Calculations on GeBiTe3 (R-3) with PBEsol+D3(BJ) yield a V/N of 30.2 A^3/atom.

With LDA, we obtain for Ca4HfGe3O12 (P-1) (remark: doubtful: it includes the strain energy of another functional's geometry) a formation energy of -2.98 eV/atom.

With PBEsol, we obtain for YSbO2F2 (P-4m2) (remark: doubtful: two programs disagree under PBEsol) an optical constant k at λ = 193 nm of 1.325.

With rVV10, we obtain for InBr2I (P-1) (at 2 GPa) (remark: doubtful: it relaxed to a cell whose proportions differ from the given one's by over 8%) a lowest zone-center optical phonon frequency (negative if imaginary) of 38.00 1/cm.